Computed values

[rev-vdW-DF2] hydroxylated α-cristobalite SiO2(101) (single silanols, 4.9 OH/nm²), band of the antisymmetric N-H stretch of NH2 bonded to Hf (one mode per cell) at the reacting site after the step O-HfI3* + NH3 → O-HfI2(NH2)* + HI (earlier: HfI4 binds at O-H and loses I as HI), A_cell = 1.6 nm² (remark: not checked against measurements; the product may have lower forms): integrated IR absorption intensity per cell, polarised along the surface normal = 6.9 km/mol